Simulation summary

Q: What does r2SCAN give for Ru2CuZn9 [#123]?
A: The modulus of the copper nuclear quadrupole coupling e²Qq/h is 1.84 MHz and the highest nuclear quadrupole resonance frequency of copper is 0.920 MHz.

Q: What does r²SCAN+rVV10 give for CaHfCl6 [#163]?
A: The modulus of the hafnium nuclear quadrupole coupling e²Qq/h is 2.21 MHz, the highest nuclear quadrupole resonance frequency of hafnium is 0.474 MHz, the V_zz(Cl) is 5.67 ×10²¹ V/m², the EFG asymmetry (Cl) is 0.66, the modulus of the chlorine nuclear quadrupole coupling e²Qq/h is 11.2 MHz and the highest nuclear quadrupole resonance frequency of chlorine is 5.99 MHz.

Q: What does r²SCAN+U give for AlVO3 [#62]?
A: The modulus of the vanadium nuclear quadrupole coupling e²Qq/h is 5.95 MHz and the highest nuclear quadrupole resonance frequency of vanadium is 1.17 MHz.

Q: What does r²SCAN+rVV10 give for C14H20N2S2 [#14]?
A: The modulus of the sulfur nuclear quadrupole coupling e²Qq/h is 25.7 MHz and the highest nuclear quadrupole resonance frequency of sulfur is 13.2 MHz.